First-principles data

foordite (SnNb₂O₆), gap: HSE06 by the Bethe-Salpeter equation (on r2SCAN's bands, from HSE06's gap) → optical gap (first bright exciton, based on the HSE06 fundamental gap) 2.40 eV
rhombohedral Sr₂CuO₂Cl [R3̄m], gap: HSE06 by the Bethe-Salpeter equation (on r2SCAN's bands, from HSE06's gap) → optical gap (first bright exciton, based on the HSE06 fundamental gap) 2.97 eV
zircon ScVO₄, gap: HSE06 by the Bethe-Salpeter equation (on r2SCAN's bands, from HSE06's gap) → optical gap (first bright exciton, based on the HSE06 fundamental gap) 3.75 eV